H-elimination step cyclo[C(CHCH3)CH(O)CHCHCH]* → cyclo[C(CHCH2)CH(O)CHCHCH]* + H* on an Rh(100) slab
functional: r²SCAN+rVV10//rev-vdW-DF2
remark: the same calculation in rev-vdW-DF2 missed its lab check
reaction barrier measured from the adsorbed reactant: 0.28 eV

MeOH adsorbed on fluorinated rutile GeO2(110), with 5.6 terminal F and 5.6 bridging F per nm², not dissociated, surface concentration 0.93E14 cm-2
functional: r²SCAN+rVV10
remark: not checked against measurements; the gap nearly closes, so it's sensitive to the cell and method; depends on the slab's thickness
adsorption energy, negative when adsorption is favourable: -0.45 eV

glassy La2Si2O7, one H2O molecule, at one cell's bottleneck, in a ring of 2 La, 4 Si and 6 O atoms, centred 1.7 Å from the nearest atom of the undisturbed glass, closest contact H to O 1.52 Å
functional: PBE0-D3(BJ) on r²SCAN+rVV10 geometries
remark: not checked against measurements; a learned potential made the glass; for the intact gas, which may also react with the glass; a lower path may be missing
permeation energy barrier ΔE_perm (top of the easiest pathway through the glass, with the free gas as zero): 0.93 eV

a shorted capacitor of polar (Pca21) ZrO2 (001) between RhAl(110) electrodes, 8 cation planes thick, CsCl-type RhAl strained to fit the film, abrupt single-domain model, polarization counted from cubic fluorite, polarized from bottom to top, with one O moved from the film's outermost layer into the electrode at the top interface, one per 80 Å², neutral cell, planes counted from the interface that the polarization points away from
functional: r²SCAN+rVV10
remark: not checked against measurements; an electrode reconstructed; the defect may be spread over several sites
defect-induced band-edge shift in cation plane 7 (referenced to E_F): -0.10 eV
defect-induced band-edge shift in cation plane 8 (referenced to E_F): -0.01 eV

H/Mo(110) (EtCp precoverage 2.3 nm⁻²), lateral cell area: 1.75 nm²
functional: rev-vdW-DF2
shortest H–Mo bond length between adsorbate and surface: 1.91 Å

GaAs, C-on-As substitution adjacent to a missing As atom (CAs–VAs), overall spin moment 0 μB when the defect charge is 0, 1 μB when it is -1, metastable arrangement when it is 0
functional: r²SCAN
remark: one charge is never the lowest (negative U); such values missed their lab check
reorganisation energy λ for q = 0, starting at the q = -1 equilibrium geometry: 0.34 eV
S (q = 0, from the q = -1 geometry): 30
effective phonon energy ħΩ in charge state 0, along the 0/-1 configuration coordinate: 11 meV
reorganisation energy λ for q = -1, starting at the q = 0 equilibrium geometry: 0.44 eV
S (q = -1, from the q = 0 geometry): 36
effective phonon energy ħΩ in charge state -1, along the 0/-1 configuration coordinate: 12 meV

ZrC (space group Fm-3m), Co-on-C substitution (CoC), chemical-potential range limited by precipitation of the pure elements or by vacancies forming spontaneously, without other compounds as competing phases
functional: r²SCAN
remark: not checked against measurements
defect formation energy of dissolved Co, Zr-rich chemical potentials, bulk Co reference: 3.40 eV
defect formation energy of dissolved Co, C-rich chemical potentials, bulk Co reference: 4.54 eV

gas-phase reaction Ru(Me-amd)3 + H2O → Ru(OH)(Me-amd)2 + HMe-amd, Me-amd: N,N'-dimethylacetamidinato
functional: PBE0-D3(BJ)
remark: not checked against measurements; the saddle lies below the separated products; the barrier from the reactants' complex may be much higher
entropy of the transition state relative to the separated reactants at 298 K and 1 bar, single step: -147 J/(mol K)

V2AlC (space group P63/mmc), Ni migration by the vacancy mechanism, on Al's site, paired with a vacancy of Al
functional: optB86b-vdW on r²SCAN geometries
remark: not checked against measurements; activation energies built on it missed their lab check
E_m in the (001) plane: 0.80 eV
maximum saddle-point energy of the dopant-moving jumps, with the lowest dopant–vacancy pair as zero: 0.80 eV

loss of one F atom from adsorbed Al(CH3)F2 to the surface, forming Al(CH3)F* and F*, on Al-terminated Ni2Al3(10-11)
functional: RPBE//rev-vdW-DF2
reaction barrier measured from the adsorbed reactant: 0.45 eV
transition-state level on the energy profile, with the gas-phase reactant as zero: -1.31 eV

amorphous ternary oxide containing gallium and zinc in a mole ratio of 2 to 1, Ga atom (bonded to 4 O at 1.82 to 1.91 Å) (the lower in coupling of 2 such), defect-free, melt-quenched sample 8
functional: r²SCAN
remark: such values missed their lab check; a learned potential made the glass
⁷¹Ga quadrupole coupling C_Q (eQV_zz/h): 15.4 MHz
quadrupolar asymmetry: 0.57

clean (110) surface of tungsten, surface W atom (bonded to H and 10 W; level with the adsorbate-free surface's top heavy atom; one of 2 alike) beside intact adsorbed Sn(NMe2)4, adsorbed at an areal density of 0.88/nm²
functional: r²SCAN ΔSCF on r²SCAN+rVV10 geometries
remark: its lab check passed, but had no case like this; at best metastable, as a reacted form is lower
W 4f7/2 binding energy (referenced to the Fermi level, calibrated to one measured line): 31.15 eV
W 4f7/2 core-level shift with respect to the substrate line: -0.24 eV
initial-state contribution to the W 4f7/2 core-level shift relative to the substrate peak: -0.07 eV
core-hole screening contribution to the W 4f7/2 BE shift relative to the substrate signal: -0.17 eV

Co(0001) surface carrying 28.5 adsorbed hydrogen atoms per nm², with no termination before adsorption, reaction H(g) → H(surface), A = 0.63 nm² per surface cell
functional: r²SCAN+rVV10
remark: this method missed its lab check; a lower structure may exist
average ΔE of reaction over the coverage range from zero to the present coverage: -2.63 eV

luzonite Ga3AlAs4 (space group P-43m), Au interstitial defect (Au_i), chemically ordered alloy
functional: G0W0 from r²SCAN + r²SCAN relaxation energies
remark: a lower state may be missing; spin-orbit coupling matters here, and is left out; less sure for a partly filled d or f shell; not converged with the cell's size; not checked against measurements
(+/-) defect level above the top of the valence band: 1.34 eV

Ni3Sn4 (space group C2/m), Ni3Sn4-type structure, axes b < c < a, β = 105°, in tension along [100], other stresses relaxed
functional: r²SCAN
length of the most stretched Ni–Sn bond at 12.5% tensile strain: 3.151 Å
length of the most stretched Ni–Sn bond at 13.1% tensile strain: 3.199 Å
length of the most stretched Ni–Sn bond at 13.8% tensile strain: 3.249 Å
length of the most stretched Ni–Sn bond at 14.1% tensile strain: 3.292 Å
length of the most stretched Ni–Sn bond at 14.4% tensile strain: 3.414 Å
length of the most stretched Ni–Sn bond at 15% tensile strain: 3.459 Å

zinc blende AlP, Sr-on-Al substitution (SrAl)
functional: HSE06
remark: not converged with the cell's size; not checked against measurements
(+/0) defect level above the top of the valence band: 0.43 eV
(+/0) defect level below the bottom of the conduction band: 1.85 eV

amorphous ternary oxide containing indium and gallium in a mole ratio of 1 to 1, In atom (neighbours O at 2.05, 2.10, 2.18, 2.25 and 2.30 Å; nearest metal Ga at 3.29 Å; 3.49 Å from the defect) at an O vacancy (charge +2; the missing O was bonded to 3 Ga; nearest metals Ga at 2.2 Å, Ga at 2.2 Å, Ga at 2.8 Å, Ga at 2.9 Å and Ga at 3.5 Å)
functional: r²SCAN
remark: such values missed their lab check, which had only other elements; a learned potential made the glass
¹¹⁵In nuclear quadrupole coupling constant (C_Q): 152 MHz
quadrupolar asymmetry: 0.40

amorphous In-Ga oxide (In:Ga = 1:5), O atom (bonded to 4 Ga; 2.84 Å from the defect) at an O vacancy holding one H (charge -1; as H on metal; the missing O was bonded to 1 In and 2 Ga; nearest metals Ga at 1.4 Å, Ga at 1.6 Å, In at 2.4 Å, Ga at 2.9 Å and Ga at 3.4 Å)
functional: HSE06 on r²SCAN geometries
remark: such values missed their lab check; a learned potential made the glass; metals trap two of the electrons, and in HSE06 such forms are almost never as stable as charge +1
¹⁷O quadrupole coupling C_Q (eQV_zz/h): 2.07 MHz

AlN(10-10) with one NH2 on each top Al and one H on each top N, after 1.1 NH2 per nm² are replaced by Br, A = 0.93 nm² per surface cell
functional: HSE06//r²SCAN+rVV10
ΔV_vac relative to the unmodified surface, referenced to the bulk-like potential in the slab interior: 0.51 eV

amorphous In-Ga oxide (In:Ga = 3:1), O atom (bonded to 2 In and 1 Ga; 2.56 Å from the defect) at an O vacancy (charge +2; the missing O was bonded to 3 In and 1 Ga; nearest metals Ga at 2.0 Å, In at 2.3 Å, In at 2.7 Å, In at 2.8 Å and In at 3.1 Å)
functional: HSE06 on r²SCAN geometries
remark: such values missed their lab check; a learned potential made the glass
¹⁷O quadrupole coupling C_Q (eQV_zz/h): 6.29 MHz

reaction Al(N(CH3)2)2Br* → Al(N(CH3)2)Br* + N(CH3)2* on Al-terminated D023-ZrAl3(110)
functional: harmonic transition-state theory on RPBE//rev-vdW-DF2
log10 of the forward rate constant in s⁻¹ at 200 °C: 7.1
log10 of the forward rate constant in s⁻¹ at 300 °C: 8.2
log10 of the forward rate constant in s⁻¹ at 400 °C: 8.9
log10 of the reverse rate coefficient in s⁻¹ per surface site at 300 °C, for unit coverages of the reacting species: 2.9
log10 of the reactive sticking coefficient at 300 °C: -0.1

amorphous In-Ga-Zn-O (In:Ga:Zn = 2:1:3), O atom (bonded to 4 In at 2.14 to 2.30 Å), defect-free, melt-quenched sample 4
functional: HSE06 on r²SCAN geometries
remark: such values missed their lab check; a learned potential made the glass
¹⁷O quadrupole coupling C_Q (eQV_zz/h): 2.38 MHz

Al at Hf's lattice site in an m-HfO2(010) stack between Mo(110) electrodes, 5.5 angstrom from the electrode's outer atomic plane at interface no. 1, inside monoclinic HfO2, bonding partners 7 O, 9.4×10¹³ per square centimetre
functional: r²SCAN
remark: one site in one model; another charge is nearly as low
Bader electron transfer from the defect to the electrode: -0.17
Q_Bader(Al): 2.60 e
shortest interatomic distance from the Al atom to a bonded neighbor, O: 1.850 Å

oxygen vacancy in amorphous In–Zn–O (In:Zn = 5:1), simulation cell of 174 atoms, sample ID 4, Fermi level at the conduction band bottom, energies vs. ½O2
functional: HISS
remark: a learned potential made the glass; not checked against measurements
minimum formation energy among the sites for charge +2: 1.59 eV

amorphous HfO2 with 6.7 OH per nm², Ge atom (in Cl3Ge; bonded to 3 Cl, and to O of the surface) of reacted GeCl4 (split into Cl3Ge (on O) and Cl (on Hf)), coverage 0.84 per nm²
functional: r²SCAN ΔSCF on r²SCAN+rVV10 geometries
remark: its lab check passed, but had no case like this; one small patch, and a learned potential made the glass; a 3p hole stands in for the 3d one; other products may be lower
Ge 3d5/2 binding energy (referenced to the vacuum level of the adsorbate-free surface, calibrated to one measured line): 37.30 eV

reaction cyclo[C(CH2)CCHCHCH]* → cyclo[CCCHCHCH]* + CH2* on Si-terminated ZrSi2(021) (axes c < a < b)
functional: rev-vdW-DF2
remark: not checked against measurements
reaction energy for separately adsorbed reactants and products: 0.23 eV

TiN(111), with a full layer of NH in the places of the next N, etch step *NH + HF(g) → F (on 1 Ti) + *NH-H (HF splitting its H-F bond), A = 0.93 nm² per surface cell
functional: rev-vdW-DF2//r²SCAN+rVV10
remark: not checked against measurements
initial-state adsorption energy E_ads (negative values indicate binding): -0.42 eV

glassy HfSiO4, reaction Si-O + NH3 → Si-NH2 + H-O of one molecule with one Si-O bond, one bond selected for low E_TS, r = 1.6 Å, CN(attacked Si) = 4 O, CN(leaving O) = 2 Si, θ(Si–O–Si) = 130°
functional: r²SCAN+rVV10
remark: barely checked against measurements; a learned potential made the glass; other bonds change too; probably about 0.2 eV too low, to judge by coupled cluster on molecules; the search is unsure in glasses with a metal; includes the molecule's move from another atom, where it may react more easily; the attacked bond doesn't fully break
activation energy relative to the molecule's lowest-energy state next to the bond: 1.53 eV

substitutional F at the O site in amorphous Ga2O3, O site, d(Ga–O) = 1.81, 1.89, 1.90 Å in the defect-free cell
functional: HSE06
remark: a learned potential made the glass; not checked against measurements; one site in one model
Fermi level, counted upwards from the conduction band minimum, at which the ion takes two electrons and parts into a neutral O vacancy and a distant ion (charge +1): -0.13 eV

B4C (space group Cm), I on C's site, on the 2a site with 4 B neighbours at a mean 1.56 Å
functional: DD-RSH-CAM
remark: this charge state isn't settled
closest iodine–boron distance, charge state +2: 2.02 Å
I off-site displacement, q = +2: 0.49 Å
closest iodine–boron distance, charge state +1: 2.02 Å
I off-site displacement, q = +1: 0.51 Å
closest iodine–boron distance, charge state -2: 2.05 Å
I off-site displacement, q = -2: 0.56 Å

Si–N bond cleavage by aqueous OH⁻ in the silicon nitride cluster model SiF3-NHSiH3, extra explicit waters: 2, etchant: 1 M, mechanism: associative
functional: PBE0-D3(BJ)/SMD//B3LYP-D4
remark: this method missed its lab check
reactant-complex free energy at 25 °C, referenced to the free reactants: -5.2 kJ mol⁻¹
Gibbs energy of activation for TS1 measured from the separated reactants (Si-O formation and H transfer, 25 °C): 21.0 kJ mol⁻¹
ΔG for forming the first intermediate, an adduct, from the separate reactants at 25 °C: -78.6 kJ mol⁻¹
free energy of the hydrogen-transfer transition state TS2 with respect to the isolated reactants at 25 °C: -26.7 kJ mol⁻¹
G_rel of intermediate 2 (adduct, 25 °C, reference: reactants at infinite separation): -26.4 kJ mol⁻¹
product-complex free energy at 25 °C, referenced to the free reactants: -98.0 kJ mol⁻¹

GaN, Li-on-Ga substitution adjacent to a P-on-N substitution (LiGa–PN), charge -1, spin 1/2, about C3v symmetry, nucleus: Ga with 4 N at 1.90 to 1.97 Å and 1 Li at 2.69 Å, 4.7 Å from the atom with the most spin, mean of 3 alike
functional: r²SCAN on HSE06 geometries
C_Q(⁶⁹Ga): -10.3 MHz
spin density integrated over the atom's Voronoi cell: 0.005 electrons